Calculated properties

Sc5Bi4Te (I4/m), (110) surface, 13.2 Å film; r²SCAN; DOS near EF (about ±0.2 eV): 0.311 states/eV per atom
ScFeZn4 (No. 216); LDA; DOS near EF (about ±0.4 eV): 0.639 states/eV per atom; spin polarization P close to the Fermi level: -81.89 %; largest single-site spin moment (m_max): 1.450 μ_B